Simulation summary

With r2SCAN shifted to the HSE06 gap, we obtain for K2HfTe3O12 (R-3m) an onset of direct absorption at 1 per μm of 4.23 eV, a calculated onset above band gap of 0.76 eV, an onset of direct absorption at 10 per μm of 4.79 eV, a direct absorption at 589 nm of 0.00 per μm and an efficiency of an ideal solar cell 0.5 μm thick by direct absorption of 0.0 %.
With r2SCAN+U+rVV10 shifted to the HSE06 gap, we obtain for Cr1 O5 P1 (P4/n, no. 85) an onset of direct absorption at 1 per μm of 3.40 eV, a calculated onset above band gap of 0.03 eV, an onset of direct absorption at 10 per μm of 3.79 eV, a direct absorption at 589 nm of 0.00 per μm and an efficiency of an ideal solar cell 0.5 μm thick by direct absorption of 1.6 %.
With r2SCAN+U shifted to the HSE06 gap, we obtain for Ce1 Cl6 K3 (R-3, no. 148) an onset of direct absorption at 1 per μm of 6.38 eV, a calculated onset above band gap of 1.50 eV, an onset of direct absorption at 10 per μm of 7.27 eV, a direct absorption at 589 nm of 0.00 per μm and an efficiency of an ideal solar cell 0.5 μm thick by direct absorption of 0.0 %.
With r2SCAN+U shifted to the HSE06 gap, we obtain for Cr1 Ni1 O5 P1 (C2/c, no. 15) an onset of direct absorption at 1 per μm of 4.73 eV, a calculated onset above band gap of 0.76 eV, an onset of direct absorption at 10 per μm of 5.14 eV, a direct absorption at 589 nm of 0.00 per μm and an efficiency of an ideal solar cell 0.5 μm thick by direct absorption of 0.0 %.
Calculations on Cu1 F6 Np1 (P-1, no. 2) with r2SCAN shifted to the HSE06 gap yield an onset of direct absorption at 1 per μm of 3.71 eV, a calculated onset above band gap of 0.04 eV, an onset of direct absorption at 10 per μm of 3.79 eV, a direct absorption at 589 nm of 0.00 per μm and an efficiency of an ideal solar cell 0.5 μm thick by direct absorption of 0.5 %.
Calculations on Gd1 O3 Sc1 (R-3, no. 148) with r2SCAN shifted to the HSE06 gap yield an onset of direct absorption at 1 per μm of 6.16 eV, a calculated onset above band gap of 0.17 eV, an onset of direct absorption at 10 per μm of 6.27 eV, a direct absorption at 589 nm of 0.00 per μm and an efficiency of an ideal solar cell 0.5 μm thick by direct absorption of 0.0 %.
With r2SCAN shifted to the HSE06 gap, we obtain for Gd3 O12 Y5 (P1, no. 1) an onset of direct absorption at 1 per μm of 5.52 eV, a calculated onset above band gap of 0.12 eV, an onset of direct absorption at 10 per μm of 6.27 eV, a direct absorption at 589 nm of 0.00 per μm and an efficiency of an ideal solar cell 0.5 μm thick by direct absorption of 0.0 %.
Calculations on Ba2 Br1 Gd1 O3 (P4/nmm, no. 129) with r2SCAN shifted to the HSE06 gap yield an onset of direct absorption at 1 per μm of 5.60 eV, a calculated onset above band gap of 0.93 eV, an onset of direct absorption at 10 per μm of 6.06 eV, a direct absorption at 589 nm of 0.00 per μm and an efficiency of an ideal solar cell 0.5 μm thick by direct absorption of 0.0 %.
With r2SCAN+rVV10 shifted to the HSE06 gap, we obtain for Br4 In1 Rb1 Zn1 (P21/m, no. 11) an onset of direct absorption at 1 per μm of 4.26 eV, a calculated onset above band gap of 0.29 eV, an onset of direct absorption at 10 per μm of 4.47 eV, a direct absorption at 589 nm of 0.00 per μm and an efficiency of an ideal solar cell 0.5 μm thick by direct absorption of 0.0 %.
Calculations on Na2CaVCl6 (R3) with r2SCAN+U shifted to the HSE06 gap yield an onset of direct absorption at 1 per μm of 4.51 eV, a calculated onset above band gap of 0.10 eV, an onset of direct absorption at 10 per μm of 6.84 eV, a direct absorption at 589 nm of 0.00 per μm and an efficiency of an ideal solar cell 0.5 μm thick by direct absorption of 0.0 %.
Calculations on Cs1 H1 O1 (P21/m, no. 11) with r2SCAN+rVV10 shifted to the HSE06 gap yield an onset of direct absorption at 1 per μm of 5.37 eV, a calculated onset above band gap of 0.25 eV, an onset of direct absorption at 10 per μm of 6.19 eV, a direct absorption at 589 nm of 0.00 per μm and an efficiency of an ideal solar cell 0.5 μm thick by direct absorption of 0.0 %.
With r2SCAN+rVV10 shifted to the HSE06 gap, we obtain for Cd1 Cl6 Pu1 Tl1 (P-31c, no. 163) an onset of direct absorption at 1 per μm of 3.98 eV, a calculated onset above band gap of 0.37 eV, an onset of direct absorption at 10 per μm of 5.67 eV, a direct absorption at 589 nm of 0.00 per μm and an efficiency of an ideal solar cell 0.5 μm thick by direct absorption of 0.1 %.
Calculations on F6 H1 Sb1 (C2/m, no. 12) with r2SCAN+rVV10 shifted to the HSE06 gap yield an onset of direct absorption at 1 per μm of 7.41 eV, a calculated onset above band gap of 0.62 eV, an onset of direct absorption at 10 per μm of 7.85 eV, a direct absorption at 589 nm of 0.00 per μm and an efficiency of an ideal solar cell 0.5 μm thick by direct absorption of 0.0 %.
With r2SCAN shifted to the HSE06 gap, we obtain for Mo1 O5 Pb2 (C2/m, no. 12) an onset of direct absorption at 1 per μm of 4.11 eV, a calculated onset above band gap of 0.33 eV, an onset of direct absorption at 10 per μm of 4.44 eV, a direct absorption at 589 nm of 0.00 per μm and an efficiency of an ideal solar cell 0.5 μm thick by direct absorption of 0.0 %.
Calculations on C10H14Cl4CoN4 (C2/c) with r2SCAN+rVV10 shifted to the HSE06 gap yield an onset of direct absorption at 1 per μm of 4.11 eV, a calculated onset above band gap of 0.12 eV, an onset of direct absorption at 10 per μm of 5.32 eV, a direct absorption at 589 nm of 0.00 per μm and an efficiency of an ideal solar cell 0.5 μm thick by direct absorption of 0.0 %.
Calculations on Br6 In2 Li1 Pu1 (R-3, no. 148) with r2SCAN+rVV10 shifted to the HSE06 gap yield an onset of direct absorption at 1 per μm of 3.19 eV, a calculated onset above band gap of 0.29 eV, an onset of direct absorption at 10 per μm of 5.17 eV, a direct absorption at 589 nm of 0.00 per μm and an efficiency of an ideal solar cell 0.5 μm thick by direct absorption of 1.3 %.
With r2SCAN+U shifted to the HSE06 gap, we obtain for Cs2 N4 Ni1 O12 (P-1, no. 2) an onset of direct absorption at 1 per μm of 5.45 eV, a calculated onset above band gap of 0.45 eV, an onset of direct absorption at 10 per μm of 5.82 eV, a direct absorption at 589 nm of 0.00 per μm and an efficiency of an ideal solar cell 0.5 μm thick by direct absorption of 0.0 %.
Calculations on K2Pb(SO4)2 (R-3m) with r2SCAN shifted to the HSE06 gap yield an onset of direct absorption at 1 per μm of 6.27 eV, a calculated onset above band gap of 0.21 eV, an onset of direct absorption at 10 per μm of 6.36 eV, a direct absorption at 589 nm of 0.00 per μm and an efficiency of an ideal solar cell 0.5 μm thick by direct absorption of 0.0 %.
With r2SCAN+rVV10 shifted to the HSE06 gap, we obtain for C12H16O2 (P-1) an onset of direct absorption at 1 per μm of 5.54 eV, a calculated onset above band gap of 0.68 eV, an onset of direct absorption at 10 per μm of 6.81 eV, a direct absorption at 589 nm of 0.00 per μm and an efficiency of an ideal solar cell 0.5 μm thick by direct absorption of 0.0 %.
Calculations on Ba1 Ca1 Cl8 Pb2 (Pmmm, no. 47) with r2SCAN+rVV10 shifted to the HSE06 gap yield an onset of direct absorption at 1 per μm of 4.88 eV, a calculated onset above band gap of 0.61 eV, an onset of direct absorption at 10 per μm of 5.34 eV, a direct absorption at 589 nm of 0.00 per μm and an efficiency of an ideal solar cell 0.5 μm thick by direct absorption of 0.0 %.
With r2SCAN+rVV10 shifted to the HSE06 gap, we obtain for KLaCdCl6 (P-31c) an onset of direct absorption at 1 per μm of 5.84 eV, a calculated onset above band gap of 0.04 eV, an onset of direct absorption at 10 per μm of 6.08 eV, a direct absorption at 589 nm of 0.00 per μm and an efficiency of an ideal solar cell 0.5 μm thick by direct absorption of 0.0 %.
Calculations on RbAgBe2F6 (C2/c) with r2SCAN shifted to the HSE06 gap yield an onset of direct absorption at 1 per μm of 5.96 eV, a calculated onset above band gap of 0.66 eV, an onset of direct absorption at 10 per μm of 8.40 eV, a direct absorption at 589 nm of 0.00 per μm and an efficiency of an ideal solar cell 0.5 μm thick by direct absorption of 0.0 %.
With r2SCAN shifted to the HSE06 gap, we obtain for Ba1 Ga1 Np1 O6 (P312, no. 149) an onset of direct absorption at 1 per μm of 3.03 eV, a calculated onset above band gap of 0.13 eV, an onset of direct absorption at 10 per μm of 3.94 eV, a direct absorption at 589 nm of 0.00 per μm and an efficiency of an ideal solar cell 0.5 μm thick by direct absorption of 3.5 %.
With r2SCAN+rVV10 shifted to the HSE06 gap, we obtain for Cl6 Cs5 Rb1 (C2/m, no. 12) an onset of direct absorption at 1 per μm of 6.31 eV, a calculated onset above band gap of 0.05 eV, an onset of direct absorption at 10 per μm of 6.75 eV, a direct absorption at 589 nm of 0.00 per μm and an efficiency of an ideal solar cell 0.5 μm thick by direct absorption of 0.0 %.
With r2SCAN+rVV10 shifted to the HSE06 gap, we obtain for NiS6F2 (C2/m) an onset of direct absorption at 1 per μm of 3.04 eV, a calculated onset above band gap of 0.44 eV, an onset of direct absorption at 10 per μm of 3.76 eV, a direct absorption at 589 nm of 0.00 per μm and an efficiency of an ideal solar cell 0.5 μm thick by direct absorption of 3.7 %.
With r2SCAN+rVV10 shifted to the HSE06 gap, we obtain for MgScInCl6 (P-31c) an onset of direct absorption at 1 per μm of 3.84 eV, a calculated onset above band gap of 0.24 eV, an onset of direct absorption at 10 per μm of 3.95 eV, a direct absorption at 589 nm of 0.00 per μm and an efficiency of an ideal solar cell 0.5 μm thick by direct absorption of 0.2 %.
With r2SCAN+rVV10 shifted to the HSE06 gap, we obtain for BeSe2O5 (P-1) an onset of direct absorption at 1 per μm of 4.81 eV, a calculated onset above band gap of 0.05 eV, an onset of direct absorption at 10 per μm of 4.88 eV, a direct absorption at 589 nm of 0.00 per μm and an efficiency of an ideal solar cell 0.5 μm thick by direct absorption of 0.0 %.
With r2SCAN shifted to the HSE06 gap, we obtain for triclinic CuWO4 (P-1, no. 2) an onset of direct absorption at 1 per μm of 3.59 eV, a calculated onset above band gap of 0.07 eV, an onset of direct absorption at 10 per μm of 3.90 eV, a direct absorption at 589 nm of 0.00 per μm and an efficiency of an ideal solar cell 0.5 μm thick by direct absorption of 0.9 %.
With r2SCAN shifted to the HSE06 gap, we obtain for Ho1 O4 Rb2 Tb1 (P2/m, no. 10) (remark: 4f levels left out) an onset of direct absorption at 1 per μm of 5.22 eV, a calculated onset above band gap of 0.18 eV, an onset of direct absorption at 10 per μm of 5.53 eV, a direct absorption at 589 nm of 0.00 per μm and an efficiency of an ideal solar cell 0.5 μm thick by direct absorption of 0.0 %.
With r2SCAN+rVV10 shifted to the HSE06 gap, we obtain for C12H16N6O20Zn (P-1, no. 2) an onset of direct absorption at 1 per μm of 2.76 eV, a calculated onset above band gap of 0.03 eV, an onset of direct absorption at 10 per μm of 2.79 eV, a direct absorption at 589 nm of 0.00 per μm and an efficiency of an ideal solar cell 0.5 μm thick by direct absorption of 7.7 %.
Calculations on H4 Mg1 N12 P6 (Cmce, no. 64) with r2SCAN shifted to the HSE06 gap yield an onset of direct absorption at 1 per μm of 5.86 eV, a calculated onset above band gap of 0.22 eV, an onset of direct absorption at 10 per μm of 6.83 eV, a direct absorption at 589 nm of 0.00 per μm and an efficiency of an ideal solar cell 0.5 μm thick by direct absorption of 0.0 %.
Calculations on La4 O7 S3 Si2 (I41/amd, no. 141) with r2SCAN shifted to the HSE06 gap yield an onset of direct absorption at 1 per μm of 3.90 eV, a calculated onset above band gap of 0.16 eV, an onset of direct absorption at 10 per μm of 4.46 eV, a direct absorption at 589 nm of 0.00 per μm and an efficiency of an ideal solar cell 0.5 μm thick by direct absorption of 0.1 %.